Compound & Symmetry & System & Theory & Remark & Result \\
\hline
tetragonal Ti$_2$Mo$_2$Ru & I4/mmm & - & GGA-PBEsol & - & electronic density of states near the Fermi level (within about 0.4 eV) 0.539 states/eV per atom \\
cubic UNi$_4$Zn & F$\bar{4}$3m & Hf atom occupying a U lattice site, sublattice concentration 1/4 & r2SCAN-L & - & electronic density of states near the Fermi level (within about 0.4 eV) 1.110 states/eV per atom \\
tetragonal Fe$_2$ZnAl & P4/mmm & neutral Zn on the Al site, simulation box of 32 atoms & r2SCAN+rVV10 & - & electronic density of states near the Fermi level (within about 0.4 eV) 0.528 states/eV per atom; electron spin polarization in an energy window around E$_F$ -38.41 %; cell spin magnetic moment 38.61 Bohr magnetons; maximum site-projected spin moment 2.646 Bohr magnetons \\
Zr2InN & P63/mmc & P substituting for N, 12.5% P & r²SCAN & - & electronic density of states near the Fermi level (within about 0.4 eV) 0.398 states/eV per atom \\
monoclinic Mn$_3$Rh$_2$Se$_8$ & C2/m & Mo atom occupying a Mn lattice site (site 1 of 2), sublattice concentration 1/6 & TM & not the ground state & electronic density of states near the Fermi level (within about 0.4 eV) 0.434 states/eV per atom; electron spin polarization in an energy window around E$_F$ 6.36 %; cell spin magnetic moment 20.39 Bohr magnetons; maximum site-projected spin moment 4.243 Bohr magnetons \\
rhombohedral Ca$_2$Ir$_3$Si & R$\bar{3}$m & neutral Ca monovacancy, simulation box of 24 atoms & GGA-PBEsol & - & electronic density of states near the Fermi level (within about 0.4 eV) 0.792 states/eV per atom \\
hexagonal MgZr$_3$C$_2$ & P6$_3$/mmc & N atom occupying a C lattice site, sublattice concentration 1/12 & GGA-PBEsol & - & electronic density of states near the Fermi level (within about 0.4 eV) 0.559 states/eV per atom \\
NbW3S6Te2 & Cm & neutral S vacancy (site 3 of 6), 24-atom cell & rVV10 & doubtful: the average over energy may be far from the value at the Fermi level itself, and can even change the other way & electronic density of states near the Fermi level (within about 0.4 eV) 0.198 states/eV per atom \\
tetragonal ScTiO & P4/nmm & - & PBEsol+U & - & electronic density of states near the Fermi level (within about 0.4 eV) 0.799 states/eV per atom \\
tetragonal Ti$_5$Pt$_3$ & P$\bar{4}$m2 & Cu atom occupying a Pt lattice site (12-fold site), sublattice concentration 1/12 & HSE12 & - & electronic density of states near the Fermi level (within about 0.4 eV) 0.443 states/eV per atom \\
rhombohedral RuPdSi$_4$ & R$\bar{3}$m & - & r2SCAN+rVV10 & - & electronic density of states near the Fermi level (within about 0.4 eV) 0.354 states/eV per atom \\
monoclinic Ba$_3$Ag$_4$In$_2$ & C2/m & - & TM & - & electronic density of states near the Fermi level (within about 0.4 eV) 0.701 states/eV per atom \\
rhombohedral Hf$_3$N & R$\bar{3}$c & Ti atom occupying a Hf lattice site, sublattice concentration 1/24 & optB88-vdW & - & electronic density of states near the Fermi level (within about 0.4 eV) 0.676 states/eV per atom \\
triclinic Ta$_5$Ni$_4$P$_4$ & P$\bar{1}$ & neutral Ta monovacancy (11-fold site), simulation box of 26 atoms & HISS & - & electronic density of states near the Fermi level (within about 0.4 eV) 0.311 states/eV per atom \\
cubic Cr$_3$Pd & Pm$\bar{3}$n & - & HSE & - & electronic density of states near the Fermi level (within about 0.4 eV) 0.982 states/eV per atom \\
Pt3Al & I4/mcm & Ni substituting for Pt (site 1 of 2), 1 in 24 & r²SCAN & - & electronic density of states near the Fermi level (within about 0.4 eV) 0.524 states/eV per atom \\
orthorhombic La$_3$Cu$_4$P$_4$ & Immm & neutral O in an interstitial position, simulation box of 33 atoms & r2SCAN+D3(BJ)-ATM & - & electronic density of states near the Fermi level (within about 0.4 eV) 0.315 states/eV per atom \\
monoclinic Sn$_6$AsTe$_3$S$_2$ & C2/m & - & TM & - & electronic density of states near the Fermi level (within about 0.4 eV) 0.323 states/eV per atom \\
cubic GdAuCu$_4$ & F$\bar{4}$3m & neutral Cu on the Au site, simulation box of 24 atoms & r²SCAN & - & electronic density of states near the Fermi level (within about 0.4 eV) 0.455 states/eV per atom; electron spin polarization in an energy window around E$_F$ -7.25 %; cell spin magnetic moment 29.2 Bohr magnetons; maximum site-projected spin moment 6.835 Bohr magnetons \\
monoclinic Nb$_2$O$_3$ & C2/c & Ta atom occupying a Nb lattice site, doped with 12.5% tantalum & HSE & - & electronic density of states near the Fermi level (within about 0.4 eV) 0.148 states/eV per atom \\
tetragonal RhPdCu$_6$ & P4/mmm & neutral Rh on the Pd site, simulation box of 32 atoms & WC & - & electronic density of states near the Fermi level (within about 0.4 eV) 0.716 states/eV per atom \\
Sc6PAs5 & C2/m & Ge substituting for As (site 3 of 3), 1 in 20 & r2SCAN+SOC & - & electronic density of states near the Fermi level (within about 0.4 eV) 0.144 states/eV per atom \\
NiAs-type TiS & - & vanadium atom occupying a Ti lattice site, sublattice concentration 1/18 & GGA-PBEsol & - & electronic density of states near the Fermi level (within about 0.4 eV) 0.575 states/eV per atom \\
rhombohedral Lu$_3$Pd$_4$ & R$\bar{3}$ & neutral Pd monovacancy (site 3 of 3), simulation box of 28 atoms & GGA-PBEsol & - & electronic density of states near the Fermi level (within about 0.4 eV) 0.491 states/eV per atom \\
triclinic Fe$_4$Pt$_3$Pd & P$\bar{1}$ & - & r²SCAN & - & electronic density of states near the Fermi level (within about 0.4 eV) 0.611 states/eV per atom; electron spin polarization in an energy window around E$_F$ -57.42 %; maximum site-projected spin moment 3.323 Bohr magnetons \\
orthorhombic W$_3$GeSi$_5$ & Fmm2 & - & rVV10 & - & electronic density of states near the Fermi level (within about 0.4 eV) 0.148 states/eV per atom \\
Au4InSn5 & C2/m & Ag substituting for Au (next to 2 In and 4 Sn), 1 in 20 & optPBE-vdW & - & electronic density of states near the Fermi level (within about 0.4 eV) 0.398 states/eV per atom \\
rhombohedral Pt$_2$Au$_2$Mg$_3$Ag & R$\bar{3}$m & - & GGA-PBEsol & doubtful & electronic density of states near the Fermi level (within about 0.4 eV) 0.409 states/eV per atom \\
Mg2LaSi2 & I4/mmm & As substituting for Si, 6.25% As & AM05 & - & electronic density of states near the Fermi level (within about 0.4 eV) 0.421 states/eV per atom \\
Ti5Zn2Ga5 & C2/m & - & optPBE-vdW & - & electronic density of states near the Fermi level (within about 0.4 eV) 0.623 states/eV per atom \\
tetragonal Ba$_2$CuO$_4$ & I4/mmm & - & vdW-DF3-opt2 & - & electronic density of states near the Fermi level (within about 0.4 eV) 0.649 states/eV per atom \\
Ta3Ti2Tl3 & Amm2 & - & GGA-PBEsol & - & electronic density of states near the Fermi level (within about 0.4 eV) 0.769 states/eV per atom \\